Zn2SnO4 (P4122) with substitutional Mo_Sn on 6.25% of Sn sites, 7.7×10²⁰ /cm³, without spin-orbit coupling, periodic arrangement of neutral dopant atoms, undoped bulk r2SCAN cell dimensions by r²SCAN (remark: not checked against measurements) → total spin moment per impurity 2 Bohr magnetons, local magnetic moment of Mo 1.68 Bohr magnetons, magnetization on the sites adjacent to Mo 0.08 Bohr magnetons
an intermediate of the gas-phase ligand exchange Sc(Me-amd)Cp2 + SiH2Cl2 → ScCp2Cl + SiH2ClN(C(CH3)(NCH3))(CH3), singlet, with both the old and the new bonds; Me-amd: N,N'-dimethylacetamidinate by ωB97X-D3(BJ) → entropy with respect to the infinitely separated reactants (298 K, 1 bar) -221.0 J/(mol K), Hirshfeld partial charge summed over the first reactant's atoms 0.19 e
InAlP2 (P-4m2) with Si on 3.12% of the In sites (3.4×10²⁰ cm⁻³), ordered alloy, periodic array of neutral dopants, at the undoped r2SCAN lattice, no spin-orbit coupling by r²SCAN (remark: not checked against measurements) → doping-induced shift of the lowest level of the split conduction band edge -0.068 eV, spectral weight of the lowest sublevel of the split CBM 91 %, conduction band edge shift ΔE_c on doping (second-lowest split level) 0.491 eV, spectral weight of the second-lowest level of the split conduction band edge 7 %
C in Fd-3m, cubic, magnesium on a lattice site (Mg_C), charge-neutral, N↑ − N↓ = 2 by r²SCAN + T-matrix (remark: not checked against measurements; leaves out scattering by the defect's spin or reorientation; rough, as its spin state depends on the k-points; rough, as a distortion around the defect is nearly unstable; sensitive to a small gap between the defect's levels) → lowest phonon resonance frequency (sharp or broad resonance) in the scattering phase shifts 3.5 THz
wurtzite AlN in P6_3mc, hexagonal, gallium-for-aluminum substitution paired with a carbon-for-nitrogen substitution (Ga_Al–C_N), charge 0, spin 1/2, about C1 symmetry, nucleus: Ga with 1 C at 1.93 Å and 3 N at 1.95 to 1.96 Å, part of the defect, 1.93 Å from the atom with the most spin by HSE06 (remark: the isotropic part lacks core polarization) → smallest-magnitude principal value of the ⁶⁹Ga hyperfine tensor -96.9 MHz, ⁶⁹Ga principal hyperfine coupling constant (second largest in magnitude) -102 MHz, gallium-69 hyperfine parameter along the principal axis of strongest coupling -104 MHz
c-In2O3, nitrogen-for-oxygen substitution (N_O), μ_tot(q = +3) = 2 μB, μ_tot(q = +2) = 1 μB by HISS + one-dimensional multiphonon theory with HSE06 coupling (remark: from an extrapolated curve; such values missed their lab check badly, and real capture can be far faster) → direct multiphonon-emission cross section for conduction-band electron capture at 300 K, q = +3 1.3e-14 cm²
amorphous phase of In-Ga-Zn-O with 2:1:3 cation stoichiometry, O atom (bonded to 2 In and 2 Zn; 3.13 Å from the defect) at an O vacancy (charge 0; the missing O was bonded to 1 Ga and 3 Zn; nearest metals Ga at 1.6 Å, Zn at 1.7 Å, Zn at 1.9 Å, Zn at 2.4 Å and Zn at 3.4 Å) by LAK on r²SCAN geometries (remark: such values missed their lab check; a learned potential made the glass) → C_Q(¹⁷O) -2.25 MHz
α-cristobalite SiO2(101) with 4.9 single silanols per nm², etch step (*CH2)SiF3 + HF(g) + H2O(g) → *CH3 + H2O(g) + SiF4(g) (HF breaking the last Si-C back bond, with H2O as the proton's relay), 1.63 nm² cell by transition-state theory on HSE06-D3(BJ)//r²SCAN+rVV10 with a ωB97M-V cluster correction (remark: r2SCAN+rVV10 missed its lab check on barriers) → log₁₀[k(25 °C)/s⁻¹] for reaction from the adsorbed complex -18.7, log₁₀[k(250 °C)/s⁻¹] for reaction from the adsorbed complex -5.3, log₁₀[k(600 °C)/s⁻¹] for reaction from the adsorbed complex 1.8
amorphous In-Zn mixed oxide with a molar In-to-Zn ratio of 2:1, Zn atom (neighbours O at 1.97, 1.98 and 2.01 Å; H at 1.78 Å; nearest metal Zn at 3.00 Å; 1.78 Å from the defect) at an O vacancy with one H 2.7 Å away (charge -1; as H on metal; the missing O was bonded to 3 In and 1 Zn; the metals nearest to the vacant site are In at 1.5 Å, In at 2.1 Å, Zn at 2.2 Å, In at 2.4 Å and In at 3.7 Å) by HSE06 on r²SCAN geometries (remark: such values missed their lab check; a learned potential made the glass; it may ionize in a larger cell; metals trap two of the electrons, and in HSE06 such forms are almost never as stable as charge +1) → ⁶⁷Zn NMR quadrupolar coupling parameter C_Q 23.4 MHz, electric-field-gradient (EFG) asymmetry η 0.45
free-standing (111) slab of polar orthorhombic (Pca21) ZrO2 with 6 cation layers, polar axis c, with 1 × (OH⁻ added on the positive face and H⁺ added on the negative face), doped with 1 Ge for Zr per 46 Å² cell, dopants in the outermost cation layer at the polarization's negative face by r²SCAN+rVV10 (remark: not checked against measurements; includes a lasting rearrangement of the host; sensitive to the arrangement of H) → change in vacuum-level offset upon doping (positive-polarization face minus negative-polarization face) -0.21 eV
the aqueous cleavage of the Si-N bond of Si(SiH3)2(NH2)-NHSiH3 (a cluster model of silicon-rich nitride) by HF, 3 further explicit waters, etchant at 1 mol/L, associative path by ωB97M-V/SMD//B3LYP-D4 (remark: this method missed its lab check; the change with temperature is unreliable; probably overstates the barrier, as another protonated group would leave first; a lower path may exist; ωB97M-V's Si-N barriers are far below those from measured etch rates) → effective activation Gibbs energy at 80 °C (maximum rise above the lowest preceding minimum, reactants included) 73.1 kJ mol⁻¹, log10 of the Eyring rate constant per bond (s⁻¹) at 80 °C and 1 M etchant 2.1
TiSi2 in Fddd, orthorhombic, vacancy-mediated yttrium diffusion, substituting for Ti, as a complex with a vacant Ti site, axes ordered a < b < c by r²SCAN (remark: not checked against measurements) → solute–vacancy binding energy (positive = attractive) 0.23 eV